Calculated properties

With RPBE//r²SCAN+rVV10, we obtain for the removal of one surface atom as GeBr4(g) on initially bare Si0.5Ge0.5(100), with buckled dimers (p(2×2)), after adsorbing 9.8 Br per nm² (surface unit cell of 1.23 nm²) (remark: not checked against measurements; a rebuilt layer, which a real surface needn't reach; an upper bound; one random arrangement of the alloy) an energy cost of removal at the easiest site found, with any ligands abstracted from the surface of 0.28 eV. With r2SCAN, we obtain for an O vacancy (charge +1; the missing O was bonded to 1 In, 1 Ga and 1 Zn; nearest metals Ga at 1.8 Å, In at 2.1 Å, Zn at 2.7 Å, Zn at 3.0 Å and Ga at 3.4 Å) in am-InGaZnO4 (remark: not checked against measurements; a learned potential made the glass; this form is never the stable one in HSE06) a standard deviation σ of the entire In, Ga and H hyperfine pattern in ESR of 259.6 mT, an rms width of the whole ESR spectrum from In, Ga and H hyperfine coupling with the dominant nucleus omitted of 34.5 mT and an effective fraction of the ~170-atom cell over which the spin is delocalised (participation ratio) of 0.051. Calculations on a free-standing (011) slab of polar orthorhombic (Pca21) Hf0.5Zr0.5O2 with 8 cation layers (polarization along c, alternating Hf and Zr planes, 2 O per 37 Å² cell on each surface replaced by 2 F each) with r²SCAN+rVV10 (remark: not checked against measurements; the k-mesh can miss a band edge) yield an ionization energy at the positive polar face of 8.19 eV, an E_vac − E_VBM at the negative polar surface of 9.86 eV, an electron affinity (positive polarization face) of 4.81 eV, an electron affinity χ of the negatively poled surface of 6.47 eV and a computed bandgap (counting any surface states) of 3.4 eV. With ωB97M-V/C-PCM//B3LYP-D4, we obtain for the breaking of the Si-N bond by H2F3⁻(aq) in SiN_x modeled as the cluster Si(NH2)3-NH2 (with 3 extra explicit water molecules and 1 M etchant, via an associative route) (remark: this method missed its lab check; ωB97M-V's Si-N barriers are far below those from measured etch rates) an activation free energy at 25 °C (largest rise from the reactants or any earlier minimum) of 31.8 kJ/mol and a common logarithm of the transition-state theory (TST) rate per bond per second in 1 molar etchant at 25 °C of 7.2.